First-principles data

Calculations on the hafnium tantalum niobium carbide HfTaNbC₃ (space group P3m1) with r²SCAN yield an electronic DOS in a window of about ±0.4 eV centered on the Fermi energy of 0.388 states/eV per atom.

Calculations on the yttrium copper phosphide YCu₃P₂ (space group C2/m) with PET-OMat-S (machine-learned potential) yield a mean atomic volume of 15.0 Å³/atom.